{"formula": "amorphous InGaZnO4", "case": "O atom (neighbours Ga at 1.86 Å (which has 4 O), In at 2.09 Å (5 O), In at 2.14 Å (6 O)), defect-free, quenched sample 8, 1 eV broadening, energy scale calibrated to ZnO's measured peak", "xc": "r2SCAN with a full core hole", "remark": "not checked against measurements; a learned potential made the glass", "peak absorption cross section at the oxygen K edge (1st peak out of 4) [Mb]": 0.78, "σ_abs at O K-edge peak 2 of 4 [Mb]": 1.16, "O K-edge XANES peak cross-section (peak 3 of 4) [Mb]": 0.55, "oxygen K-edge X-ray absorption cross section at peak 4 of 4 [Mb]": 0.37}